Computed values

Within PBEsol on HSE06 geometries, C on La's site in hexagonal La2O3 [P-3m1] (charge +3, spin 1, about C1 symmetry, nucleus: O with 1 C at 1.28 Å and 3 La at 2.67 to 3.18 Å, 3.13 Å from the atom with the most spin) (remark: a lower, rearranged state exists; not fully relaxed; the sign means little, as η is near 1) is found to have a ¹⁷O nuclear quadrupole coupling e²Qq/h of 5.67 MHz. The N(O)-Ge(Si) associate in alpha-quartz silica [P3221, no. 154] (charge +1, spin 1, about C1 symmetry, nucleus: O with 1 Si at 1.63 Å and 1 Ge at 1.71 Å, 2.7 Å from the atom with the most spin) was studied in r2SCAN on HSE06 geometries, where its ¹⁷O nuclear quadrupole coupling e²Qq/h equals -6.39 MHz and its site spin magnetisation (Voronoi-cell integration) equals 0.040 electrons. A vacancy of Ti in rutile TiO2 [P42/mnm] (charge -1, spin 1/2, about C1 symmetry, nucleus: O with 3 Ti at 1.89 to 2.03 Å, 2.46 Å from the atom with the most spin) was studied in hybrid DFT (HSE06) (remark: this charge is never the stable one; the state is in doubt; the sign means little, as η is near 1), where its ¹⁷O nuclear quadrupole coupling e²Qq/h equals -1.74 MHz and its η equals 0.93. Within r2SCAN on HSE06 geometries, the point defect Au(i) in monoclinic hafnium oxide (charge 0, spin 1/2, about C1 symmetry, nucleus: O with 4 Hf at 2.13 to 2.33 Å, 2.95 Å from the atom with the most spin) (remark: this charge is never the stable one; the sign means little, as η is near 1) is found to have a ¹⁷O nuclear quadrupole coupling e²Qq/h of 0.33 MHz. Within r2SCAN on HSE06 geometries, Co on In's site in bixbyite In2O3 [Ia-3] (charge +1, spin 1/2, on the In site with 6 O at a mean 2.18 Å, about S6 symmetry, nucleus: O with 4 In at 2.11 to 2.24 Å, 4.02 Å from the atom with the most spin, mean of 6 alike) is found to have a ¹⁷O nuclear quadrupole coupling e²Qq/h of 1.67 MHz and a site spin magnetisation (Voronoi-cell integration) of 0.002 electrons. Within DD-PBE0 on HSE06 geometries, the O(i)-O(i) associate in monoclinic gallium oxide (charge -1, spin 1/2, about Ci symmetry, nucleus: O with 1 O at 1.30 Å and 1 Ga at 1.97 Å, part of the defect and with the most spin, mean of 2 alike) (remark: this charge is never the stable one; the sign means little, as η is near 1) is found to have a ¹⁷O nuclear quadrupole coupling e²Qq/h of -14.3 MHz. Within r2SCAN on HSE06 geometries, the V(O)-C(O) associate in sapphire (alumina) (charge -1, spin 1/2, about C1 symmetry, nucleus: O with 4 Al at 1.86 to 1.97 Å, 1.97 Å from the atom with the most spin) is found to have a ¹⁷O nuclear quadrupole coupling e²Qq/h of 1.98 MHz and a site spin magnetisation (Voronoi-cell integration) of 0.035 electrons. Within r2SCAN on HSE06 geometries, the V(Ga)-Si(Ga) associate in IGZO [P2/m, no. 10] (Ga and Zn ordered in rows, charge -1, spin 1/2, about C1 symmetry, nucleus: O with 3 In at 2.09 to 2.11 Å, 3.17 Å from the atom with the most spin) (remark: this charge is never the stable one) is found to have a ¹⁷O nuclear quadrupole coupling e²Qq/h of 2.70 MHz and a site spin magnetisation (Voronoi-cell integration) of 0.046 electrons.